We ran r2SCAN+rVV10 on SnHgTl2Te4 (space group I-42m) and found that its in-plane (ab) hole effective mass is 0.31 m0 and its m_h* along c is 1.2 m0.

We ran r2SCAN on VSrCsO4 (space group P2_1/m) and found that its hole effective mass along the b axis is 12 m0, its hole effective mass at 3° from the a* axis is 15 m0 and its hole effective mass at 3 degrees from the crystallographic c direction is 34 m0.

When InTl2NaI4 (space group P2/m) is calculated with r2SCAN+rVV10, the hole effective mass along the b axis is 0.25 m0, the hole effective mass at 12 degrees from the crystallographic c direction is 0.30 m0 and the hole effective mass at 12° from the a* axis is 0.36 m0.

When ZnFe2Cl8 (space group C2/m) is calculated with r2SCAN+U+rVV10, the hole effective mass along the b axis is 2.5 m0, the m_h* (⊥ bc plane) is 3.8 m0 and the m_h* along c is 12 m0.

We ran r2SCAN+U on Cr2P5O15 (space group P2/c) and found that its hole mass m_h at 28 degrees from [101] is 9.2 m0 and its hole effective mass along the b axis is 19 m0.

When Sr2EuCu2GaO7 (space group Ima2) is calculated with r2SCAN, the hole effective mass along the b axis is 0.39 m0 and the m_h* along c is 0.61 m0.

We ran r2SCAN on SnTiY2O7 (space group Imma) and found that its m_h* along c is 1.1 m0, its hole effective mass along the b axis is 1.2 m0 and its m_h* along a is 1.6 m0.

We ran r2SCAN on V2UAg2Se6 (space group C2/m) and found that its hole effective mass along the b axis is 1.8 m0, its hole mass m_h at 14 degrees from [10−1] is 2.1 m0 and its hole mass m_h at 16 degrees from [101] is 4.0 m0.

We ran r2SCAN+rVV10 on LiSO3Br (space group C2/m) and found that its hole effective mass along the b axis is 1.1 m0, its hole effective mass perpendicular to the ab plane is 8.4 m0 and its m_h* along a is 32 m0.

We ran r2SCAN+U on MnFeO4B (space group Pnma) and found that its m_h* along a is 0.92 m0, its hole effective mass along the b axis is 1.3 m0 and its m_h* along c is 18 m0.

We ran r2SCAN+rVV10 on C14H10N2NiO4S4 (space group P-1) and found that its hole effective mass at 7° from the a axis is 7.9 m0 and its m_h* (8° from c*) is 38 m0.

When BaNi2S3 (space group Cmcm) is calculated with r2SCAN, the m_h* along a is 0.90 m0, the hole effective mass along the b axis is 1.0 m0 and the m_h* along c is 4.4 m0.

When CrIn2F8 (space group C2/m) is calculated with r2SCAN+U, the hole mass m_h at 24 degrees from [101] is 1.7 m0 and the hole effective mass along the b axis is 3.8 m0.

We ran r2SCAN+U on CoNaCs2O4 (space group P2_1/m) and found that its hole effective mass along the b axis is 2.5 m0, its hole mass m_h at 14 degrees from [10−1] is 15 m0 and its hole mass m_h at 3 degrees from [101] is 30 m0.

We ran r2SCAN+U on huntite-type LaFe3B4O12 and found that its in-plane (ab) hole effective mass is 2.6 m0 and its m_h* along c is 4.6 m0.

We ran r2SCAN+rVV10 on ordered K0.5Na0.5I (space group R-3m) and found that its in-plane (ab) hole effective mass is 2.3 m0 and its m_h* along c is 2.5 m0.

When RaHfB2O6 (space group R-3c) is calculated with r2SCAN, the in-plane (ab) hole effective mass is 1.5 m0 and the m_h* along c is 5.8 m0.

We ran r2SCAN on Ta2Sr4O9 (space group Pbcn) and found that its hole effective mass along the b axis is 9.9 m0, its m_h* along a is 13 m0 and its m_h* along c is 28 m0.

When CeLi2Na2O4 (space group C2/m) is calculated with r2SCAN, the m_h* (20° from c*) is 1.8 m0, the hole effective mass at 20° from the a axis is 9.5 m0 and the hole effective mass along the b axis is 21 m0.

When Cu2SiSe3 (space group Cc) is calculated with r2SCAN, the m_h* (7° from c*) is 0.28 m0, the hole effective mass along the b axis is 1.3 m0 and the hole effective mass at 7° from the a axis is 2.7 m0.

When ThCeN2Te (space group I4mm) is calculated with r2SCAN, the in-plane (ab) hole effective mass is 0.43 m0 and the m_h* along c is 1.2 m0.

We ran r2SCAN+rVV10 on C4H6N2O4S (space group P-1) and found that its hole effective mass at 19° from the a* axis is 20 m0 and its hole effective mass at 20 degrees from the crystallographic c direction is 33 m0.

When C14H20N2O3 (space group C2) is calculated with r2SCAN+rVV10, the hole effective mass along the b axis is 2.7 m0 and the m_h* along a is 32 m0.

When PaCoBiO5 (space group C2/c) is calculated with r2SCAN+U, the hole effective mass along the b axis is 11 m0 and the m_h* along c is 12 m0.